First-principles data

* SrMn₂As₂ (space group P3̄m1), nonmagnetic calculation: LDA (remark: doubtful: it includes the strain energy of another functional's geometry) energy relative to the ferromagnetic start 104.7 meV per Mn atom
* half-Heusler MnPdSb, nonmagnetic calculation: PBEsol (remark: doubtful: it includes the strain energy of another functional's geometry) energy relative to the ferromagnetic start 1879 meV per Mn atom
* BaMnF₄ (barium manganese fluoride) (space group Cmc2₁), nonmagnetic calculation: r2SCAN energy relative to the ferromagnetic start 3495 meV per Mn atom
* antiperovskite Mn₃GaC (space group Pm3̄m), nonmagnetic calculation: BLYP (remark: doubtful: it includes the strain energy of another functional's geometry) energy relative to the ferromagnetic start 179.7 meV per Mn atom
* Na₅MnO₅ (space group C2/c), nonmagnetic calculation: PBEsol energy relative to the ferromagnetic start 808.5 meV per Mn atom
* MnPtGe (space group P63/mmc), no spin: r2SCAN (remark: doubtful: it includes the strain energy of another functional's geometry) energy relative to the ferromagnetic start 1852 meV per Mn atom
* α-manganese sulfate, nonmagnetic calculation: WC (remark: doubtful: it includes the strain energy of another functional's geometry) energy relative to the ferromagnetic start 2130 meV per Mn atom
* Na6MnTe4 (space group P63mc), spins alternating (0001) planes: SCAN (remark: doubtful: it includes the strain energy of another functional's geometry) energy relative to the ferromagnetic start -0.56 meV per Mn atom
* Mn₂As (dimanganese arsenide) (space group P4/nmm), collinear AFM, moments changing sign from one (110) plane to the next: r2SCAN (remark: doubtful: it includes the strain energy of another functional's geometry) energy relative to the ferromagnetic start -84.17 meV per Mn atom
* HgMn₃Te₄ (space group P3̄m1), nonmagnetic calculation: LDA (remark: doubtful: it includes the strain energy of another functional's geometry) energy relative to the ferromagnetic start 25.09 meV per Mn atom
* In2Mn2O7 (space group Fd-3m), no spin: PBE+U (remark: doubtful: it includes the strain energy of another functional's geometry) energy relative to the ferromagnetic start 3114 meV per Mn atom
* MnSiN2 (space group Pna21), spins alternating (001) planes: vdW-DF-cx (remark: doubtful: it includes the strain energy of another functional's geometry) energy relative to the ferromagnetic start -231.0 meV per Mn atom
* LaMn₂Ge₂ (space group I4/mmm), nonmagnetic calculation: PBE (remark: doubtful: it includes the strain energy of another functional's geometry) energy relative to the ferromagnetic start 372.6 meV per Mn atom
* MnGa2S4 (space group I-4), no spin: PBEsol energy relative to the ferromagnetic start 1561 meV per Mn atom
* MgMn₆Sn₆ (space group P6/mmm), nonmagnetic calculation: LDA (remark: doubtful: it includes the strain energy of another functional's geometry) energy relative to the ferromagnetic start 187.8 meV per Mn atom
* Mn₃ZnC (space group Pm3̄m), nonmagnetic calculation: PBE (remark: doubtful: it includes the strain energy of another functional's geometry) energy relative to the ferromagnetic start 219.3 meV per Mn atom